DFT results

Calculations on NaFeIr2O8 (C2/c) with r2SCAN+U yield a site magnetic moment (max.) of 3.83 Bohr magnetons, a magnetization of 0.00 T and an energy gain of the FM state over the most stable alternative spin configuration of -70 meV per magnetic atom.